We ran PBEsol on r2SCAN+rVV10 geometries on a free-standing (111) film of 5 cation layers cut from polar orthorhombic (Pca21) HfO2 (polar axis c, 1×2 cell, with 3 × (OH⁻ added on the positive face and H⁺ added on the negative face) per 90 Å² cell) (remark: not checked against measurements) and found that its polymorph energy of the bulk from which the slab was cut, measured from the monoclinic (P21/c) bulk is 60.0 meV per cation.

When a slab model of the orthorhombic Pca21 Hf$_{0.5}$Zr$_{0.5}$O$_{2}$ (010) surface (free-standing, 2 cation layers) (c-axis polarization, alternating hafnium and zirconium planes, uncovered surfaces) is calculated with HSE06 on r2SCAN+rVV10 geometries (remark: not checked against measurements), the polymorph energy of the bulk from which the slab was cut, measured from the monoclinic (P21/c) bulk is 66.5 meV per cation.

We ran one-shot HSE06 on r2SCAN+rVV10 orbitals and geometries on a slab model of the orthorhombic Pca21 ZrO$_{2}$ (111) surface (free-standing, 5 cation layers) (P ∥ c, 5 H$_{2}$O(ads) per face, 46 Å² cell) (remark: not checked against measurements) and found that its polymorph energy of the bulk from which the slab was cut, measured from the monoclinic (P21/c) bulk is 62.4 meV per cation.